First-principles data

r²SCAN+rVV10 with HSE06 band edges gives FePd(001)/FeP2(101) (remark: this method failed a lab check: a barrier's change between two metals on one substrate) an n-type Schottky barrier height of 0.73 eV and a p-type Schottky barrier height of 0.89 eV.

r²SCAN+rVV10 with HSE06 band edges predicts that K(110) in contact with Sr-terminated orthorhombic perovskite-structured SrHfO3(010) has an n-type Schottky barrier height of 1.76 eV.

r²SCAN+rVV10 with HSE06 band edges gives Cu(111) in contact with scheelite-structured BaWO4(101) an n-type Schottky barrier height of 3.08 eV.

r²SCAN+rVV10 with HSE06 band edges gives Pm-3m ScPt3(111) on P63/mmc MoS2(0001) (remark: this method failed a lab check: a barrier's change between two metals on one substrate) an n-type Schottky barrier height of 0.56 eV and a p-type Schottky barrier height of 0.89 eV.

r²SCAN+rVV10 with HSE06 band edges gives TiN(001) in contact with zircon-structured HfSiO4(101) an n-type Schottky barrier height of 3.03 eV.

r²SCAN+rVV10 with HSE06 band edges predicts that TiIr3(100)/Cu2CdSnTe4(001) (remark: this method failed a lab check: a barrier's change between two metals on one substrate) has an n-type Schottky barrier height of 0.42 eV and a p-type Schottky barrier height of 0.09 eV.

r²SCAN with HSE06 band edges predicts that NiSi2 in contact with Si(111), with Se segregation (remark: this method failed its lab check) has an n-type Schottky barrier height of 0.28 eV and a p-type Schottky barrier height of 0.83 eV.

r²SCAN predicts that interfacial Sb on Si lattice sites at the Al(001)/Si(001) contact (impurity sheet density 1.69×10¹⁴ cm⁻²) (remark: a lone dopant may differ; an idealized interface; this method failed its lab check) has an electron SBH of 0.48 eV and a Schottky barrier height to p-type material, φBp of 0.30 eV.

r²SCAN with HSE06 band edges gives Pt3Ga on GaSb(110) (remark: this method failed its lab check) an n-type Schottky barrier height of 0.41 eV and a p-type Schottky barrier height of 0.13 eV.

r²SCAN with HSE06 band edges gives Mo3Os in contact with Si(110) (remark: this method failed its lab check) an n-type Schottky barrier height of 0.70 eV and a p-type Schottky barrier height of 0.42 eV.

r²SCAN+rVV10 with HSE06 band edges predicts that Hf3Si2(111)/RuP2(001) (remark: this method failed a lab check: a barrier's change between two metals on one substrate) has an n-type Schottky barrier height of 0.43 eV and a p-type Schottky barrier height of 0.61 eV.

r²SCAN with HSE06 band edges predicts that ZrB12 in contact with AlGaN2(000-1) (remark: this method failed its lab check) has an n-type Schottky barrier height of 0.74 eV and a p-type Schottky barrier height of 3.44 eV.

r²SCAN+rVV10 with HSE06 band edges gives FeRh(110)/Al5C3N(0001) (remark: this method failed a lab check: a barrier's change between two metals on one substrate) an n-type Schottky barrier height of 0.91 eV and a p-type Schottky barrier height of 1.39 eV.

r²SCAN+rVV10 with HSE06 band edges predicts that MgCu2(110)/Sr2NI(0001) (remark: this method failed a lab check: a barrier's change between two metals on one substrate) has an n-type Schottky barrier height of 0.83 eV and a p-type Schottky barrier height of 1.97 eV.

r²SCAN with HSE06 band edges gives RuGa in contact with α-Ga2O3(11-20) (remark: this method failed its lab check) an n-type Schottky barrier height of 0.55 eV and a p-type Schottky barrier height of 4.07 eV.

r²SCAN with HSE06 band edges gives ZrNi2Ga on 4H-SiC(0001) (remark: this method failed its lab check) an n-type Schottky barrier height of 1.08 eV and a p-type Schottky barrier height of 2.05 eV.